Calculated properties

Q: What does r2SCAN+rVV10 give for LiS6Tl3U2 (C2/m, no. 12)?
A: The field gradient Vzz (Li) is -0.03 ×10²¹ V/m².

Task: estimate the r2SCAN result for B6Cr2Th (Immm, no. 71).
Answer: permittivity at 633 nm (ε1) -2.4 and permittivity at 633 nm (ε2) 19